Simulation summary

* SnHgPb2Te4 in P2/m: DFT (r2SCAN) theoretical density 7.941 g/cm³, mean nearest-neighbour distance 3.154 angstrom, unit-cell edge length a 7.809 angstrom, b 4.507 angstrom, c lattice constant 7.865 angstrom, β (conventional cell) 110.0 degrees
* TaPb2ScO6 in P2_1/c: hybrid DFT (HSE06) theoretical density 9.188 g/cm³, mean nearest-neighbour distance 2.115 angstrom, unit-cell edge length a 5.753 angstrom, b 5.728 angstrom, c lattice constant 9.901 angstrom, β (conventional cell) 125.3 degrees
* ordered Ga0.6In0.4 in R-3m: DFT (PBEsol) theoretical density 6.654 g/cm³, mean nearest-neighbour distance 2.811 angstrom, unit-cell edge length a 4.435 angstrom, c lattice constant 19.29 angstrom, average In-site bond length (6 nearest neighbors) 2.987 angstrom
* AlAu2Cu5 in I4/mmm: DFT (r2SCAN) theoretical density 11.50 g/cm³, mean nearest-neighbour distance 2.551 angstrom, unit-cell edge length a 4.306 angstrom, c lattice constant 11.50 angstrom, average Au-site bond length (12 nearest neighbors) 2.766 angstrom
* GaAl2Pd3Zr3 in Amm2, Amm2-type order, 50% pairs of dissimilar atoms: DFT (r2SCAN) theoretical density 7.510 g/cm³, mean nearest-neighbour distance 2.676 angstrom, unit-cell edge length a 7.069 angstrom, b 12.48 angstrom, c lattice constant 7.182 angstrom
* TiCuB in R-3m: DFT (r2SCAN) theoretical density 5.832 g/cm³, mean nearest-neighbour distance 2.179 angstrom, unit-cell edge length a 2.982 angstrom, c lattice constant 27.12 angstrom, closest interatomic contact involving copper 2.489 angstrom
* CdPbCl6 in R-3: hybrid DFT (HSE06) theoretical density 4.136 g/cm³, mean nearest-neighbour distance 2.558 angstrom, unit-cell edge length a 6.470 angstrom, c lattice constant 17.69 angstrom, average Pb-site bond length (6 nearest neighbors) 2.544 angstrom
* Fe2BC3 in Fmm2: DFT (PBEsol) theoretical density 5.841 g/cm³, mean nearest-neighbour distance 1.693 angstrom, unit-cell edge length a 5.254 angstrom, b 8.835 angstrom, c lattice constant 7.767 angstrom, average Fe-site bond length (4 nearest neighbors) 2.100 angstrom
* NiAlMo8Ti2 in P-1: DFT (r2SCAN) theoretical density 8.617 g/cm³, mean nearest-neighbour distance 2.624 angstrom, unit-cell edge length a 5.053 angstrom, b 6.372 angstrom, c lattice constant 6.846 angstrom, average Ti-site bond length (14 nearest neighbors) 2.902 angstrom
* ordered VZrS2.5Se1.5 in Pm: rev-vdW-DF2 theoretical density 4.573 g/cm³, mean nearest-neighbour distance 2.456 angstrom, unit-cell edge length a 6.061 angstrom, b 3.484 angstrom, c lattice constant 11.72 angstrom, β (conventional cell) 90.43 degrees
* Cd2SnPb3Te6 in P-3m1, P-3m1-type order, 0% pairs of dissimilar atoms: hybrid DFT (HSE06) theoretical density 7.519 g/cm³, mean nearest-neighbour distance 3.140 angstrom, unit-cell edge length a 4.495 angstrom, c lattice constant 43.68 angstrom
* ordered HgGeP0.5As1.5 in P1: DFT (r2SCAN) theoretical density 6.755 g/cm³, mean nearest-neighbour distance 2.449 angstrom, unit-cell edge length a 7.008 angstrom, b 7.012 angstrom, c lattice constant 8.378 angstrom